Computed values

Crystal & Symmetry & Method & Volume [Å³ per atom] \\
\hline
ScFeIr6 & #123 & r²SCAN & 14.4 \\
Cs2SnH2F4 & #139 & r²SCAN+rVV10 & 20.2 \\